- C6H13Cl2NO in P-1: r²SCAN+rVV10 a-axis hole mass mh,a 1.1 mₑ, effective hole mass along a direction tilted 7° from the c axis 13 mₑ
- ordered Mg0.5Zn0.5F2 in #12: r²SCAN+rVV10 hole effective mass along b 1.5 mₑ, mh at 4° to [100] 8.6 mₑ